DFT results

[r2SCAN+rVV10] MgZrSe₃ (P2₁/m): mean atomic volume = 24 Å³/atom
[r2SCAN] Hf₅TiN₅ (C2/m), (010) slab: WF = 2.9 eV